| compound | space group | functional | result |
|---|---|---|---|
| Li₃CaMg₂C₃P₃ | P-3m1, No. 164 | DFT (PBEsol) | mass per unit volume 2.03 g/cm^3; ΔE vs. competing phases 63 meV/atom; N(EF) 0.27 per eV per atom |
| Li₅Ga₂Al₂ | P-3m1, No. 164 | DFT (PBEsol) | mass per unit volume 2.77 g/cm^3; ΔE vs. competing phases 9 meV/atom; N(EF) 0.13 per eV per atom |
| Cu2Ta4O11 | P21/m | r2SCAN+U | mass per unit volume 8.13 g/cm^3 |
| Re3CN | P-3m1 | r2SCAN meta-GGA | mass per unit volume 17.37 g/cm^3; ΔE vs. competing phases 111 meV/atom; crystal binding energy relative to isolated atoms 6.98 eV/atom; N(EF) 0.38 per eV per atom |
| Ag₃Sn₄ | R-3m, No. 166 | r2SCAN meta-GGA | mass per unit volume 7.85 g/cm^3; ΔE vs. competing phases 111 meV/atom; crystal binding energy relative to isolated atoms 2.96 eV/atom; N(EF) 0.39 per eV per atom |
| AlCr2Te4 | Fd-3m | r2SCAN meta-GGA | mass per unit volume 5.56 g/cm^3; ΔE vs. competing phases 33 meV/atom; crystal binding energy relative to isolated atoms 3.26 eV/atom; N(EF) 0.34 per eV per atom |
| Ca₂YS₃ | P-3m1, No. 164 | r2SCAN+rVV10 | mass per unit volume 3.34 g/cm^3; ΔE vs. competing phases 11 meV/atom; crystal binding energy relative to isolated atoms 5.42 eV/atom; N(EF) 0.21 per eV per atom |
| MgAl₃SiAs₅ | C222₁, No. 20 | r2SCAN meta-GGA | mass per unit volume 3.66 g/cm^3; ΔE vs. competing phases 15 meV/atom; crystal binding energy relative to isolated atoms 3.68 eV/atom |